Simulation summary

With optB86b-vdW, we obtain for LiH (space group Fm-3m) an incompressibility of 35 GPa. In the lab, it shows a bulk modulus of 31.5 GPa (single crystal, 298 K, 7Li isotope, adiabatic).